{"formula": "slab model of the orthorhombic Pca21 Hf0.5Zr0.5O2 (100) surface (free-standing, 6 cation layers)", "case": "polar axis c, Hf and Zr in alternate planes, 1×2 cell, bare, doped with 1 Ge for Hf per 51 Å² cell, dopants in the second cation layer at the face with the lower vacuum level before doping", "xc": "r2SCAN+rVV10", "remark": "this method missed its lab check; includes the doped film's leaving its phase with the dopants in the middle", "segregation energy from the film's middle (negative if favorable) [eV per Ge]": -0.025}
{"formula": "slab model of the orthorhombic Pca21 ZrO2 (001) surface (free-standing, 6 cation layers)", "case": "Ge-doped in the outermost cation plane of the negative polar face, 1 Zr replaced per 1×2 cell of 53 Å², 2 H⁺ per cell added to that face and 2 OH⁻ to the positive face, polar axis c", "xc": "one-shot HSE06 on r2SCAN+rVV10 orbitals and geometries", "remark": "the same calculation in r2SCAN+rVV10 missed its lab check", "segregation energy from the film's middle (negative if favorable) [eV per Ge]": -1.536}